Calculations on cubic InP (F-43m, No. 216) (under biaxial strain of +1.5% in the (111) plane) with Vashishta (force field) yield an energy relative to the unstrained cell of 4.531 meV/atom and a mean in-plane stress, positive in tension of 1.876 GPa.